Calculated properties

At the r²SCAN level, the (100) surface of RhAl8 [I4/mmm] (12.6 Å film) shows a computed band-gap energy of 0.00 eV.